Calculated properties

Formula; Space group; Case; Functional; Result; lab value
orthorhombic Th2FeRuC2H2; Pmmm, orthorhombic; double counting: fixed, bands: r2scan, kelvin: 600; r²SCAN+DMFT at 600 K with a fixed double counting; magnetic ions' share of the states at the poorer edge of the gap by DMFT, taken as 0 if there is no gap or a wide band sets it 0.00 %; -
tetragonal CoScZrO5; P4mm, tetragonal; -; r²SCAN+U; magnetic moment 0.00 μB per atom; -
orthorhombic BaZnSb2Te5; Cmcm, orthorhombic; -; HSEsol; theoretical band gap 0.87 eV; -
rock-salt chromium monotelluride; -; -; r2SCAN; magnetic moment 2.00 μB per atom; CrTe (hexagonal pyrrhotite structure, P63/mmc): saturation moment per atom = 1.2 μB (0 K)
monoclinic Ti3AuSb5; P21/m, monoclinic; -; r²SCAN+rVV10; "largest atomic moment 0.58 μB; magnetisation 0.00 T; size of the spin polarisation at Fermi level 0.00 %; lead of parallel spins over the best other order -9 meV per magnetic atom"; -
Bi2Sn3Se3; Pm-3m; (310) surface; r²SCAN+rVV10; surface energy 0.39 J/m²; -
In2IrO5; C2/c; -; r2SCAN; volume 12.4 Å³ per atom; -
KSrTiRuO6; Pmmm; -; r2SCAN; magnetic moment 0.00 μB per atom; -